DFT results

According to r²SCAN+rVV10, Pt on Al's site in Al4Sb3As in P-43m (an ordered alloy) (remark: this charge state isn't settled) has a shortest Pt–As bond length, q = -1 of 2.45 Å and a displacement of Pt from the lattice site in charge state -1 of 0.19 Å.